Formula & System & Method & r(N-H) [angstrom] & Distance from N to its nearest bonded C neighbour [angstrom] & d$_{max}$(N–C) [angstrom] & H···A contact length of the donated hydrogen bond (A = O) [angstrom] & Height h above the top non-H atom of the adsorbate-free slab [angstrom] \\
\hline
OH-terminated α-cristobalite SiO$_2$(101) bearing 4.9 single Si–OH groups per square nanometer & N atom (in a molecule with no bond to the surface; bonded to H and 2 C; donating an H bond to O) of intact adsorbed pyrrole, 0.61 nm⁻² coverage & r2SCAN+rVV10 & 1.02 & 1.36 & 1.37 & 1.96 & 1.5 \\